Calculated properties

Pd5Cu2 (C2/m), (100) surface, 16.4 Å film
functional: WC
remark: doubtful: it includes the strain energy of another functional's geometry
surface energy: 1.8 J/m2

wurtzite indium phosphide(10-10) slab, 14.4 Å thick film
functional: DFT (PBEsol)
surface energy: 0.6 J/m2
experiment: InP (F-43m): surface energy = 0.86 J/m² (single crystal, (110) face, indentation bend fracture)

Cd6S3TeSe2 (P31m)
functional: DFT-LDA
remark: doubtful: it includes the strain energy of another functional's geometry
formation energy: -0.5 eV/atom

Ge1 O3 Ti1 (R-3), two-dimensional crystal, 1L
functional: DFT (PBE)
calculated smallest direct gap: 2.041 eV

rock-salt lead telluride (Fm-3m)
functional: DFT (PBEsol)
lattice constant a: 6.435 Å
experiment: a = 6.462 Å (rocksalt, 300 K)

Ge2 Si2 Ta1 Ti1 (C2)
functional: vdW-DF
density of states within about 0.2 eV of the Fermi level: 0.295 states/eV per atom

Bi1 Br4 O4 Sb3, two-dimensional crystal
functional: r2SCAN meta-GGA
mean distance to the nearest neighbour: 2.524 Å
height between the outermost atoms: 5.681 Å
lattice constant a: 5.415 Å
mean distance from Bi to its 4 nearest neighbours: 2.387 Å
mean distance from Sb to its 4 nearest neighbours: 2.236 Å

S1 Se3 Sr4 (Pm-3m)
functional: DFT (PBE)
electron effective mass: 0.40 m_e

In1 N1 Nd3 (Pm-3m)
functional: DFT (PBEsol)
magnetic moment: 2.1 μB/atom

Al2 As7 Ga6 P1 (Cm)
functional: r2SCAN meta-GGA
formation energy: -0.5 eV/atom

Ir2 Ni1(0001) slab (P-3m1), 12.8 Å thick film
functional: PET-OMat-S (machine-learned potential)
surface energy: 2.0 J/m2

As1 Sb1 Se1 Te2 (Imm2)
functional: DFT (PBEsol)
formation energy: 0.0 eV/atom

SnGeSe2 (Pmc21), sheet, 2 layers
functional: DFT-LDA
remark: doubtful
ionization potential: 4.7 eV

Ge1 S1 Se1 (P3m1), P-for-Se substitution (P_Se), 1 out of 9
functional: DFT-LDA
calculated gap between filled and empty levels: 0.000 eV

Al1 In1 N4 Sc2(010) slab (C2/m), 4.8 Å thick film
functional: DFT (PBE)
surface energy: 2.2 J/m2

Nb3 W1 (Fm-3m), Mo-for-W substitution (Mo_W), 1 out of 8
functional: DFT (PBE)
substitution energy: -0.1 eV